[ωB97M-V//ωB97X-D3(BJ)] gaseous BeI2, name: beryllium diiodide: cation relaxation energy (E_relaxed − E_neutral geometry) = -0.03 eV
[ωB97M-V//ωB97X-D3(BJ)] gaseous TeO2Br, name: bromodioxotellurium (remark: spin-contaminated): cation relaxation energy (E_rearranged − E_neutral geometry) = -1.31 eV
[ωB97M-V//ωB97X-D3(BJ)] gaseous AlCl3(CO), name: carbonyltrichloroaluminium: cation relaxation energy (E_relaxed − E_neutral geometry) = -0.61 eV, energy change of the anion on relaxation from the neutral geometry = -1.18 eV
[ωB97M-V//ωB97X-D3(BJ)] gaseous HfCl(OH), name: chloro(hydroxo)hafnium (remark: the spin-orbit correction may lower a closed shell slightly too much): cation relaxation energy (E_relaxed − E_neutral geometry) = -0.50 eV, energy change of the anion on relaxation from the neutral geometry = -0.11 eV
[ωB97M-V//ωB97X-D3(BJ)] gaseous AsFCl2, name: dichlorofluoroarsine: cation relaxation energy (E_relaxed − E_neutral geometry) = -0.39 eV
[ωB97M-V//ωB97X-D3(BJ)] gaseous MoOCl(OMe), name: chloro(methoxo)oxomolybdenum: cation relaxation energy (E_relaxed − E_neutral geometry) = -0.45 eV, energy change of the anion on relaxation from the neutral geometry = -0.13 eV
[ωB97M-V//ωB97X-D3(BJ)] gaseous ZrCpF3, name: (cyclopentadienyl)trifluorozirconium: cation relaxation energy (E_relaxed − E_neutral geometry) = -0.52 eV
[ωB97M-V//ωB97X-D3(BJ)] gaseous CuCp(SMe2), name: (cyclopentadienyl)(dimethyl sulfide)copper: cation relaxation energy (E_relaxed − E_neutral geometry) = -0.13 eV
[ωB97M-V//ωB97X-D3(BJ)] gaseous SiHCl2I, name: dichloroiodosilane: cation relaxation energy (E_relaxed − E_neutral geometry) = -0.37 eV
[ωB97M-V//ωB97X-D3(BJ)] gaseous SbH2(SMe), name: dihydrido(methanethiolato)antimony: cation relaxation energy (E_relaxed − E_neutral geometry) = -0.36 eV
[ωB97M-V//ωB97X-D3(BJ)] gaseous C6HF5, name: pentafluorobenzene: cation relaxation energy (E_relaxed − E_neutral geometry) = -0.36 eV
[ωB97M-V//ωB97X-D3(BJ)] gaseous InF2(OH), name: difluoro(hydroxo)indium: cation relaxation energy (E_relaxed − E_neutral geometry) = -1.10 eV, energy change of the anion on relaxation from the neutral geometry = -1.05 eV